r²SCAN+rVV10//rev-vdW-DF2 run on the reaction RhCl(PF3)2* → Rh(PF3)2* + Cl* on Rh(111) precovered with 3.8 NH per nm², 1.57 nm² cell (remark: the same calculation in rev-vdW-DF2 missed its lab check on clean surfaces' barriers; the slab's lower magnetic state isn't used) finished: apparent activation energy relative to the gas-phase reactant = -3.25 eV, ETS(covered) − ETS(clean), both relative to the gas phase = 0.41 eV
DFT (r2SCAN) run on amorphous InGaZnO4, Zn atom (bonded to 5 O; 3.36 Å from the defect) at interstitial H (charge -1; as H on metal; nearest metals Zn at 1.7 Å, In at 1.9 Å, Zn at 2.6 Å, Zn at 3.4 Å and Ga at 3.4 Å) (remark: such values missed their lab check; a learned potential made the glass; usually not the lowest form at this charge) finished: zinc-67 quadrupolar coupling C_Q = 5.1 MHz, EFG tensor asymmetry = 0.89
DFT (LDA) run on wz-AlN:Ca,Hf with 16.7% Ca and 16.7% Hf as percentages of all cation sites, fully relaxed, single Al₃₂Ca₈Hf₈N₄₈ SQS (remark: the same calculation in r2SCAN+rVV10 missed its lab check) finished: thickness-extensional coupling factor squared, k_t² = 14.1 %
optB88-vdW//rev-vdW-DF2 run on reaction 3 Ir(CH2CHCH2)3(g) + 5/3 Si3H8(g) → Ir3Si5(s) + 9 CH3CHCH2(g) + 13/6 H2(g) (remark: this method missed its lab check, putting depositions too far uphill) finished: E_elec(products) − E_elec(reactants) = -12.35 eV, ΔG_rxn (200 °C, each gas at 1 bar) = -16.74 eV, ΔG_rxn (300 °C, each gas at 1 bar) = -17.72 eV, ΔG_rxn (400 °C, each gas at 1 bar) = -18.68 eV
r²SCAN with a full core hole run on In-Ga-Zn oxide (amorphous, 1:3:6 metal atomic ratio), O atom (neighbours Ga at 1.93 Å (which has 4 O), Zn at 1.96 Å (3 O), Zn at 1.97 Å (4 O), In at 2.25 Å (6 O); 2.26 Å from the defect) at an O vacancy (charge 0; the missing O was bonded to 2 In, 1 Ga and 1 Zn; nearest metals Zn at 1.8 Å, In at 1.8 Å, Ga at 2.3 Å, In at 2.6 Å and Zn at 3.3 Å) (remark: such values missed their lab check; a learned potential made the glass; it may ionize in a larger cell) finished: defect-induced shift of the same atom's O K-edge onset = -0.21 eV, O K-edge XANES centroid shift (same atom, with defect minus without) = -0.09 eV
RPBE//r²SCAN+rVV10 run on BaF₂ (111), reaction Ba(CH3)* + F* → Ba vacancy + BaF(CH3)(g) at a top Ba atom (originally bonded to 7 F), lateral cell area of 1.48 nm² (remark: not checked against measurements) finished: E_des of the etch product = 3.88 eV
B2GP-PLYP-D3(BJ)//ωB97X-D3(BJ) run on dissociative (e,2e) reaction of gas-phase SF yielding S⁺ and atomic F (remark: not checked against measurements) finished: 0 K thermochemical threshold energy = 13.80 eV
DFT-PBEsol run on zinc telluride, interstitial hydrogen atom (Hᵢ), in the lowest-lying minimum on its diffusion path (remark: a rival form or path lies close; not checked against measurements) finished: relaxation volume for q = -1, EF at the VBM = 1.4 Å³, relaxation volume of the defect with charge -1, electron chemical potential at the CBM = -13.7 Å³